Simulation summary

Calculations on the (100) facet of potassium lead hexanitronickelate(II) (K2PbNi(NO2)6) (Fm-3) (top layer 2 O, then a half layer of K and N, from the bulk band edges) with r2SCAN+U yield an EA of 3.8 eV.
With HSE06, we obtain for the (10-10) surface of wurtzite GaP (P63mc) (ending in GaP over GaP, from the bulk band edges) an EA of 3.4 eV. In experiments on GaP (F-43m), the electron affinity is 4 eV (300 K).
Calculations on the Cd2HgS3 (33-1) surface (Cc) (top layer Cd2HgS3, then Cd2HgS3, from the bulk band edges) with HSE06 yield an EA of 5.0 eV.
Calculations on the (110) facet of barium zinc fluoride (BaZnF4) (Cmc2_1) (top layer F, then Ba, from the bulk band edges) with r²SCAN yield an EA of 0.9 eV.
With HSE06, we obtain for the AsGa4Sb3 (101) surface (I-42m) (top layer a half layer of Sb, then Ga, from the bulk band edges) an EA of 3.9 eV.
Calculations on the As4CdSi2Zn (001) surface (I-4) (top layer a half layer of As, then CdSi, from the bulk band edges) with r²SCAN yield an EA of 4.1 eV.
With r²SCAN, we obtain for the (10-10) surface of SrNbVO6 (P3) (ending in half a plane of SrO2 over V, from the bulk band edges) an EA of 3.8 eV.
Calculations on the O6Sc3Y (110) surface (Ia-3) (top layer O, then ScO, O and 2 Y, from the bulk band edges) with HSE06 yield an EA of 0.5 eV.
With r²SCAN, we obtain for the quadruple perovskite CaCu3Mn4O12 (110) surface (Im-3) (top layer 2 O, then O, from the bulk band edges) an EA of 5.7 eV.
With r²SCAN, we obtain for the half-Heusler PtSnZr (110) surface (top layer PtSnZr, then PtSnZr, from the bulk band edges) an EA of 3.5 eV.
With r2SCAN+rVV10, we obtain for the (100) surface of Na2AuBi (Cmcm) (ending in Na over AuBi, from the bulk band edges) an EA of 1.9 eV.
Calculations on the BiIn3S6 (10-1) surface (P2_1/m) (top layer S, then In and S, from the bulk band edges) with r2SCAN+rVV10 yield an EA of 4.3 eV.
With HSE06, we obtain for the (010) surface of Ge4Te3S (P2/c) (ending in Te over Te and 2 Ge, from the bulk band edges) an EA of 3.8 eV.
Calculations on the BaCa2SrTe4 (31-1) surface (P2/m) (top layer BaCaTe2 (out of BaCa2SrTe4), then BaCa2SrTe4, from the bulk band edges) with r2SCAN+rVV10 yield an EA of 2.7 eV.
With HSE06, we obtain for the S4SeZn5 (001) surface (I-4m2) (top layer a half layer of Zn, then S, Zn, S, Zn, S, Zn and S, from the bulk band edges) an EA of 3.0 eV.
With HSE06, we obtain for the MoO7TeZn2 (001) surface (P2_1) (top layer ZnO, then O, from the bulk band edges) an EA of 3.3 eV.
With r2SCAN+U, we obtain for the Mn3Ni2O8 (110) surface (C2/m) (top layer O, then O and Ni, from the bulk band edges) an EA of 5.0 eV.
Calculations on the H2O5Sr3V2 (101) surface (Immm) (top layer Sr, then O, from the bulk band edges) with HSE06 yield an EA of 0.5 eV.
With r²SCAN, we obtain for the Cs2LiO4V (041) surface (Cmc2_1) (top layer Cs, then O, CsLi, 2 O, Li and V, from the bulk band edges) an EA of 0.0 eV.
Calculations on the Ba3OSb2 (010) surface (Pbam) (top layer Ba, then O, from the bulk band edges) with r2SCAN+rVV10 yield an EA of 1.2 eV.
With HSE06, we obtain for the (10-10) facet of BABF (BaAl(BO3)F2) (P-62c) (top layer a half layer of Ba, then O, from the bulk band edges) an EA of -1.2 eV.
Calculations on the O6Sr2TeZn (110) surface (C2/m) (top layer a half layer of Zn, then O, from the bulk band edges) with HSE06 yield an EA of 2.7 eV.
With r²SCAN, we obtain for the AsCdP (011) surface (I2_12_12_1) (top layer a half layer of Cd, then As, from the bulk band edges) an EA of 3.4 eV.
Calculations on the (201) facet of silver vanadium phosphorus oxide (Ag2VO2(PO4)) (C2/m) (top layer 2 Ag, then O, from the bulk band edges) with r²SCAN yield an EA of 4.7 eV.